{"compound": "tetragonal Ta₂Zr(100) slab", "space_group": "I4/mmm", "system": "8.4 Å thin film", "method": "DFT (LDA)", "density of states within about 0.2 eV of the Fermi level [states/eV per atom]": 1.359}
{"compound": "TaAl", "space_group": "Cmmm", "system": "(010) surface, 14.8 Å film", "method": "DFT (r2SCAN)", "density of states within about 0.2 eV of the Fermi level [states/eV per atom]": 0.472}
{"compound": "tetragonal NbO₄V(100) slab", "space_group": "P4̄2₁m", "system": "7.0 Å thin film", "method": "DFT-PBEsol", "density of states within about 0.2 eV of the Fermi level [states/eV per atom]": 0.486, "spin polarisation near the Fermi level [%]": 87.80, "largest spin moment on one atom [μB]": 1.312}
{"compound": "L11 CuNi(112̄0) slab", "system": "6.2 Å thin film", "method": "DFT-PBEsol", "remark": "doubtful", "density of states within about 0.2 eV of the Fermi level [states/eV per atom]": 1.277, "largest spin moment on one atom [μB]": 0.002, "spin polarisation near the Fermi level [%]": -47.98}
{"compound": "L10 PdAu", "space_group": "P4/mmm", "system": "(110) surface, 8.0 Å film", "method": "DFT (r2SCAN)", "remark": "doubtful", "density of states within about 0.2 eV of the Fermi level [states/eV per atom]": 0.852}
{"compound": "orthorhombic MoNiPt(100) slab", "space_group": "Imm2", "system": "5.4 Å thin film", "method": "DFT (r2SCAN)", "density of states within about 0.2 eV of the Fermi level [states/eV per atom]": 0.692}
{"compound": "Heusler Co₂GeZn(110) slab", "system": "8.0 Å thin film", "method": "DFT-PBEsol", "density of states within about 0.2 eV of the Fermi level [states/eV per atom]": 0.829}
{"compound": "monoclinic HfSe₂TaTe₂", "space_group": "Pm", "method": "PBE+D3(BJ)", "density of states within about 0.2 eV of the Fermi level [states/eV per atom]": 0.451}
{"compound": "1T-S₂Ta", "system": "2D slab, 1-layer-thick film", "method": "revPBE", "density of states within about 0.2 eV of the Fermi level [states/eV per atom]": 0.492}
{"compound": "orthorhombic CHf₂Mo₂N(100) slab", "space_group": "Cmmm", "system": "13.9 Å thin film", "method": "DFT-PBEsol", "density of states within about 0.2 eV of the Fermi level [states/eV per atom]": 0.706}
{"compound": "HfTiN2", "space_group": "P4/mmm", "system": "(110) surface, 8.7 Å film", "method": "r2SCAN+rVV10", "density of states within about 0.2 eV of the Fermi level [states/eV per atom]": 0.436}
{"compound": "PtSeTe", "space_group": "P3m1", "system": "(11-20) surface, 9.8 Å film", "method": "DFT-PBE", "density of states within about 0.2 eV of the Fermi level [states/eV per atom]": 0.300}
{"compound": "CoNiB2", "space_group": "P21/m", "method": "DFT (LDA)", "density of states within about 0.2 eV of the Fermi level [states/eV per atom]": 0.466}
{"compound": "tetragonal C₂TaV(110) slab", "space_group": "P4/mmm", "system": "6.5 Å thin film", "method": "DFT-PBE", "density of states within about 0.2 eV of the Fermi level [states/eV per atom]": 0.675}
{"compound": "IrGa3", "space_group": "P42/mnm", "system": "(100) surface, 16.2 Å film", "method": "DFT (r2SCAN)", "density of states within about 0.2 eV of the Fermi level [states/eV per atom]": 0.298}
{"compound": "orthorhombic Ba₂GeSi(010) slab", "space_group": "Amm2", "system": "5.0 Å thin film", "method": "AM05", "density of states within about 0.2 eV of the Fermi level [states/eV per atom]": 0.696}